Simulation summary

ordered Sc3.5Ga1.5N (space group Cmmm, #65), neutral V_{N}, periodic cell with 24 atoms by r2SCAN+SOC => electronic density of states near the Fermi level (within about 0.4 eV) 0.605 states/eV per atom
Sc2TeSe (space group P-6m2) by DFT-PBEsol => electronic density of states near the Fermi level (within about 0.4 eV) 0.733 states/eV per atom
Pt3Al (space group Pm-3m, #221) by r2SCAN-L => electronic density of states near the Fermi level (within about 0.4 eV) 0.631 states/eV per atom
Zr3S (space group P1, #1), neutral Ar_{i}, periodic cell with 32 atoms by r2SCAN+D3(BJ)-ATM => electronic density of states near the Fermi level (within about 0.4 eV) 0.706 states/eV per atom
Sr2NiCuSb2 (space group P-6m2, #187) by DFT-HSE06 (remark: doubtful) => electronic density of states near the Fermi level (within about 0.4 eV) 0.251 states/eV per atom
Mn3FeP2 (space group Pm, #6), Cu_{Fe}, 1 of 4 replaced by DFT-r2SCAN (remark: doubtful) => electronic density of states near the Fermi level (within about 0.4 eV) 0.549 states/eV per atom, spin polarization near E_F 1.41 %, total spin magnetic moment of the cell 3.942 Bohr magnetons, maximum spin magnetic moment on a single atom 3.659 Bohr magnetons
AuInSn (space group Cm, #8) by DFT-PBEsol => electronic density of states near the Fermi level (within about 0.4 eV) 0.373 states/eV per atom
Pt2CuZn (space group P4/mmm, #123), Ga_{Zn}, 1 of 8 replaced by DFT-r2SCAN (remark: doubtful: the average over energy may be far from the value at the Fermi level itself, and can even change the other way) => electronic density of states near the Fermi level (within about 0.4 eV) 0.473 states/eV per atom
Fe4NiAl3 (space group Cmmm, #65) by DFT-PBEsol => electronic density of states near the Fermi level (within about 0.4 eV) 1.330 states/eV per atom, spin polarization near E_F -20.93 %, maximum spin magnetic moment on a single atom 0.472 Bohr magnetons, magnetocrystalline anisotropy per atom (positive favours an easy axis over an easy plane) -0.004 meV/atom, uniaxial magnetocrystalline anisotropy constant K_u (positive for easy axis) -0.051 MJ/m³, orbital moment m_orb of the most strongly magnetic element 0.025 Bohr magnetons
Y4Bi3 (space group I-43d, #220), neutral Y_{i}, periodic cell with 28 atoms by DFT-r2SCAN => electronic density of states near the Fermi level (within about 0.4 eV) 0.880 states/eV per atom
NiAs-type AlAs (space group P63/mmc, #194), Ta_{Al}, 1 of 18 replaced by DFT-HSE06 => electronic density of states near the Fermi level (within about 0.4 eV) 0.171 states/eV per atom
A15 V3Pd (space group Pm-3n, #223) by AM05 => electronic density of states near the Fermi level (within about 0.4 eV) 1.368 states/eV per atom